{"formula": "dried amorphous SiO2, with strained, exposed Si and 1.4 free OH per nm²", "case": "C atom (bonded to 3 H and Si; C-Si 1.86 Å; one of 2 alike) of intact adsorbed SiMe3(NMe2), coverage 0.69 per nm²", "xc": "PBEsol ΔSCF on r2SCAN+rVV10 geometries", "remark": "not checked against measurements; one small patch, and a learned potential made the glass; the surface is metastable, as it has a lower form", "XPS chemical shift of C 1s with respect to C bonded to 3 H and one Si in gaseous (dimethylamino)trimethylsilane [eV]": 0.76}